Simulation summary

AlNi in Pm-3m, No. 221, Cr diffusion by exchange with a vacancy, at a Ni lattice site with a paired Ni vacancy, rich limits bounded by the pure elements or by spontaneously forming vacancies, no competing compounds included
functional: optB86b-vdW on r2SCAN geometries
remark: the same calculation in r2SCAN missed its lab check; an upper bound; diffusion in real samples may be far faster
activation energy of diffusion with equilibrium vacancies, Ni-rich: 3.54 eV
activation energy of diffusion with equilibrium vacancies, Al-rich: 2.48 eV